Simulation summary

Compound & Symmetry & Case & Functional & Result & measured \\
\hline
Lu3GaO6 & R-3 & - & r2SCAN meta-GGA & E$_f$ -3.41 eV/atom & - \\
ordered SrHf$_{0.5}$Zr$_{0.25}$Ti$_{0.25}$O$_3$ & P4/m, no. 83 & - & DFT (PBEsol) & volumetric mass density 6.579 g/cm3; average distance from each atom to its closest neighbor 2.131 Å; unit cell dimension a 5.661 Å; unit cell dimension c 8.178 Å; average distance between Ti and its 6 nearest neighbours 1.976 Å; average distance between Zr and its 6 nearest neighbours 2.076 Å & - \\
Ag5CuGe2 & Pmm2 & - & vdW-DF & density of electronic states g(E) within roughly 0.4 eV on either side of the Fermi level 0.297 states/eV per atom & - \\
wurtzite BeTe & P63mc & Bi substituting for Te, 25% Bi & DFT (PBEsol) & calculated maximum gap around the Fermi energy 0.213 eV; calculated E$_{LUMO}$ − E$_{HOMO}$ 0.000 eV & undoped BeTe (zinc blende, F-43m): band gap = 2.8 eV (300 K, indirect, optical reflection) \\